Calculated properties

Crystal	Case	Functional	Remark	Mean Cl-Ti ICOHP for added Cl bonded to 2 Ti [eV]	Mean Cl-Ti bond order (ICOBI) for added Cl bonded to 2 Ti
anatase TiO2(101), initially without adsorbates, modified by swapping 1.7 O per square nanometre for 2 Cl apiece	1.16 nm² cell	r2SCAN+rVV10	from a provisional projection	-2.79	0.50